According to PBEsol on r2SCAN+rVV10 geometries, a freestanding HfO2 membrane with (111) faces and 5 cation layers, derived from the polar oIII polymorph (Pca2_1) (polar axis c, at +1.5% biaxial strain, bare) (remark: not checked against measurements; includes the effect of the field from its faces' net charge) has a (E_slab − N·E_bulk)/(2A), with E_bulk at the same strain as the slab of 1.452 J/m² and an energy relative to the unstrained bulk monoclinic (P21/c) phase of 496.3 meV per cation.

At the PBEsol on r2SCAN+rVV10 geometries level, a freestanding Hf0.5Zr0.5O2 membrane with (101) faces and 8 cation layers, derived from the polar oIII polymorph (Pca2_1) (polar axis c, Hf and Zr in alternate planes, with 3 × (O replaced by 2 F) on each face per 37 Å² cell) (remark: not checked against measurements; includes the effect of the field from its faces' net charge) shows a slab excess energy over the bulk crystal and isolated HF and H2O at 0 K, divided by the combined area of both faces of -0.751 J/m², an E_rel w.r.t. bulk monoclinic P21/c, HF(g) and H2O(g) at 0 K of -160.5 meV per cation and a total-energy change per oxygen atom of the bare film replaced by 2 F, with uptake of HF and release of H2O (exothermic if negative) of -1.978 eV.

At the PBEsol on r2SCAN+rVV10 geometries level, an unsupported (0001) nanosheet of 6 cation layers taken from the wurtzite polymorph of AlN (P6_3mc) (2×2 cell, with 2 × (NH2⁻ added on the positive face and H⁺ added on the negative face) per 33 Å² cell) (remark: not checked against measurements; unsure, as the film's gap is nearly or fully closed in r2SCAN+rVV10; includes the effect of the field from its faces' net charge) shows a surface excess energy per unit area relative to the parent crystal and gaseous NH3 at 0 K, averaged over both sides of 1.265 J/m², an E − E(bulk P63mc wurtzite + free NH3) at 0 K of 219.4 meV per cation and an energy of reaction of the pristine film with NH3, per charge pair formed on its faces (negative if exothermic) of -4.880 eV.

At the PBEsol on r2SCAN+rVV10 geometries level, a free-standing (100) film of 8 cation layers cut from tetragonal (P42/nmc) ZrO2 (indexed on a 3.6 × 3.6 × 5.2 Å cell, bare) (remark: not checked against measurements; the film left that phase as it relaxed, and what it became depends on the search) shows a surface excess energy per unit area relative to the parent crystal, averaged over both sides of 1.193 J/m², an E_rel (reference: bulk monoclinic P21/c) of 427.0 meV per cation and an absolute vacuum-level difference between the two surfaces of 0.00 eV.

According to one-shot HSE06 on r2SCAN+rVV10 orbitals and geometries, a free-standing (0001) film of 4 cation layers cut from hexagonal (P-3m1) La2O3 (indexed on a 3.9 × 3.9 × 6.1 Å cell, 2×2 cell, with 7 H2O taken up on each face per 53 Å² cell) (remark: not checked against measurements; the film left that phase as it relaxed, and what it became depends on the search; the phase may yet survive in DFT) has a surface excess energy per unit area relative to the parent crystal and gaseous H2O at 0 K, averaged over both sides of -1.211 J/m² and an energy relative to the bulk hexagonal (P-3m1) phase and free H2O at 0 K of -504.6 meV per cation.

According to r2SCAN on r2SCAN+rVV10 geometries, a free-standing (001) film of 2 cation layers cut from α-PbO2-type (Pbcn) TiO2 (indexed on a 4.5 × 5.5 × 4.9 Å cell, bare) (remark: not checked against measurements; the film left that phase as it relaxed, and what it became depends on the search) has a surface excess energy per unit area relative to the parent crystal, averaged over both sides of 1.130 J/m² and an absolute vacuum-level difference between the two surfaces of 0.00 eV.